Task: estimate the PBEsol on r2SCAN geometries result for Ru-site V at the energy barrier top for 1/3[-12-10] shear on (10-10) in Ru in P6_3/mmc (remark: not checked against measurements; the reference site may not be converged).
Answer: E_seg at the site nearest the fault plane, negative for binding -0.132 eV and E_seg at the most stable site near the fault, negative for binding -0.252 eV

Task: estimate the PBEsol on rescaled r2SCAN geometries (VASP) result for Ge on Si's site at the triple Shockley stacking fault (5,3) on (0001) in SiC in P63mc (4H polytype, Zhdanov numbers counted towards the Si face, charge 0) (remark: not checked against measurements).
Answer: stacking-fault segregation energy (site closest to the fault plane, bulk h-site reference, negative if favorable) 0.019 eV and segregation energy E_seg for the most favorable site near the fault (referenced to the hexagonal site in the bulk, negative values indicate attraction) -0.001 eV

Q: What does PBEsol on r2SCAN geometries give for Ag-site V at the energy barrier top for 1/6[11-2] shear on (111) in Ag in Fm-3m (remark: not checked against measurements)?
A: The E_seg at the site nearest the fault plane, negative for binding is 0.045 eV and the E_seg at the most stable site near the fault, negative for binding is 0.004 eV.

Task: estimate the rev-vdW-DF2 result for substitutional Ga at the Ir site 0.8 Å below the Si-terminated IrSi(011) surface (Ga relaxes to an off-site position, axes chosen so that b < a < c) (remark: this method missed its lab check on pure metals; reference state: a whole plane shifted sideways, so it may depend on the slab's size).
Answer: energy of segregation from the corresponding site 3.5 Å deep to this site (negative if favorable) -0.62 eV